Simulation summary

H-transfer step HCOOH(ad) + hfac(ad) → HCOO(ad) + hfacH(ad) on the (111) facet of Rh, Hhfac: hexafluoroacetylacetone (enol), hfac: hexafluoroacetylacetonate
functional: harmonic transition-state theory on rev-vdW-DF2
remark: this method missed its lab check on barriers
log10 of the site-normalized backward rate constant in s⁻¹ at unit coverages, 300 °C: 9.5

Al-substituted rutile TiO2 (8-f.u. supercell, 2 Al_Ti, 1 oxygen vacancy), P1 configuration, lowest in energy of those found, (101) film with biaxial strain η = -2%, ideal rutile setting, single domain at T = 0 K and constant strain
functional: DFT-PBEsol
remark: the same calculation in r2SCAN+rVV10 missed its lab check; r2SCAN+rVV10 missed a lab check of how strain shifts anatase's soft mode; undoped rutile TiO2 comes out much too soft
P_ind normal to the film (E = 1 MV/cm, softer sense): 5.74 μC/cm2
out-of-plane energy storage density at 1 MV/cm (softer polarity): 2.87 J/cm³

the aqueous cleavage of the Si-O bond of Si(OSiH3)2Cl-OSiH3 (a cluster model of SiO2) by water (helped by H3PO4), 3 further explicit waters, etchant at 1 mol/L, associative path
functional: PBE0-D3(BJ)/SMD//B3LYP-D4
remark: this method missed its lab check
Gibbs free energy barrier at 25 °C (largest rise from the reactants or any preceding minimum): 76.3 kJ/mol
common logarithm of the transition-state theory (TST) rate per bond per second in 1 molar etchant at 25 °C: -0.6

aqueous conversion of [Co(HO2)(O2)(H2O)4] (octahedral, quintet, ligand bound by 2 O, protonated at O) to [Co(HO2)(O2)(H2O)3] (trigonal bipyramidal, quintet, ligand bound by 2 O, protonated at O), balanced by liquid water; ligand, in any protonation state: peroxide
functional: PBE0-D3(BJ)/SMD//B3LYP-D4 with no outer waters
remark: not checked against measurements; a ligand is largely a radical, so the oxidation state is only formal
standard Gibbs energy change at 25 °C: 7.7 kJ/mol

the aqueous reaction H2O2 + Si(OH)2(OSiH3)2 → Si(OH)2(OOH)(OSiH3) + SiH3(OH), undissociated molecules at 1 mol/L in pure water, no explicit solvent
functional: DLPNO-CCSD(T)/CBS//B3LYP-D4 plus ωB97M-V/SMD solvation
remark: checked against only a few measurements
change in Gibbs energy on reaction at 25 °C: 32.2 kJ/mol

Ag at the bcc Mo Σ3(110) twist grain boundary, most stable solute configuration, Γ = 1/0.84 atoms/nm²
functional: DFT-r2SCAN
closest Ag-Mo separation at the solute atom: 2.71 Å
Bader charge of solute Ag: -0.63 e
Voronoi cell volume of the Ag solute: 16.4 Å³

OH-terminated amorphous SiO2 (4.1 OH nm⁻²), p-toluidine adsorbed, 1.45 nm² surface unit cell, gas-phase pressure of 10 Pa
functional: transition-state theory on optB88-vdW//r²SCAN+rVV10
remark: not checked against measurements; one patch of a glass that a learned potential made; the slab has a lower form
lg θ_eq for molecular adsorption at 250 °C, with no reactions considered: -2.0

bare bixbyite In2O3(111), surface In atom (bonded to 5 O, and to O of the adsorbate; 1.3 Å below the adsorbate-free surface's top heavy atom; one of 2 alike) beside reacted MoO2Cl2 (split into ClMoO2 (on In and O) and Cl (on In)), coverage 0.56 per nm²
functional: PBEsol ΔSCF on r²SCAN+rVV10 geometries
remark: its lab check passed, but had no case like this; its calibration, in a metal, may not carry over; other products may be lower
In 3d5/2 binding energy (referenced to the vacuum level of the adsorbate-free surface, calibrated to one measured line): 449.42 eV

antipolar orthorhombic Pbca Hf0.5Zr0.5O2 with a zinc cation fraction of 6.25% and a compensating oxygen-vacancy concentration of 3.12% of O sites, fully relaxed Hf15Zr15Zn2O62 supercell, one special quasi-random structure
functional: r²SCAN+rVV10
cell volume normalised by the number of cation sites: 33.23 Å³

bare Ir(111), surface Ir atom (bonded to 9 Ir, and to Si of the adsorbate; level with the adsorbate-free surface's top heavy atom) beside intact adsorbed SiCl4, coverage 0.98 per nm²
functional: RPBE ΔSCF on r²SCAN+rVV10 geometries
remark: its lab check passed, but had no case like this; at best metastable, as a reacted form is lower
binding energy of the Ir 4f7/2 photoemission line (zero at the Fermi level, calibrated using one measured line): 60.52 eV
Ir 4f7/2 relative binding energy (substrate line set to zero): -0.29 eV

CO on O-precovered Ru(0001) (5.9 O/nm²), simulation cell of 1.02 nm² in the surface plane
functional: RPBE//rev-vdW-DF2
remark: the same calculation in rev-vdW-DF2 missed its lab check on clean surfaces
adsorption energy (negative values indicate binding): -1.41 eV
adsorption energy relative to that on the clean surface (positive = destabilized): 0.23 eV

amorphous HfO2 with a surface OH density of 6.7 nm⁻², C atom (bonded to 3 C) of intact adsorbed benzaldehyde, surface concentration Γ = 0.84 nm⁻²
functional: HSE06 ΔSCF on r²SCAN+rVV10 geometries
remark: its lab check passed, but had no case like this; one small patch, and a learned potential made the glass
C 1s binding energy (referenced to the vacuum level of the adsorbate-free surface, calibrated to one measured line): 290.23 eV

a-InGaO (In:Ga = 1:5), O atom (neighbours Ga at 1.83 Å (which has 3 O), Ga at 1.91 Å (5 O), Ga at 1.93 Å (5 O); 2.63 Å from the defect) at an O vacancy (charge +1; the missing O was bonded to 4 Ga; nearest metals Ga at 1.9 Å, Ga at 2.2 Å, Ga at 2.3 Å, Ga at 2.4 Å and Ga at 3.5 Å)
functional: LAK on r²SCAN geometries
remark: a learned potential made the glass; it may ionize in a larger cell; this form is never the stable one in HSE06
s contribution to the local spin moment in the PAW sphere: 0.008 electrons
on-site p spin magnetisation within the PAW radius: 0.048 electrons

the Rh adatom on Al/Rh-terminated CsCl-type RhAl(211), ideal cut
functional: RPBE
remark: the same calculation in r2SCAN missed its lab check on pure metals' adatoms; a lower path may exist; this ideal face wouldn't be stable in equilibrium
migration energy E_m for motion across [01-1]: 2.10 eV
diffusion activation energy normal to [01-1], including the defect formation energy, for the stoichiometric crystal at 300 °C: 3.06 eV

W(CO)6 on bare NiSi(010), Miller indices referred to the Pnma cell with b as the short axis, adsorbed without dissociation, 0.89/nm²
functional: rev-vdW-DF2
remark: not checked against measurements; the thin slab distorts; the surface is metastable, as it has a lower form; a bond of the surface opens
E_ads (negative for stable adsorption): -1.57 eV

amorphous In-Ga oxide (In:Ga = 1:2), Ga atom (bonded to 5 O; 3.31 Å from the defect) at an O vacancy holding one H (charge +1; as H on metal; the missing O was bonded to 1 In and 3 Ga; nearest metals Ga at 2.1 Å, Ga at 2.1 Å, In at 2.2 Å, Ga at 2.4 Å and Ga at 3.2 Å)
functional: LAK on r²SCAN geometries
remark: such values missed their lab check; a learned potential made the glass; the sign means little, as η is near 1
⁷¹Ga NMR quadrupolar coupling parameter C_Q: 15.2 MHz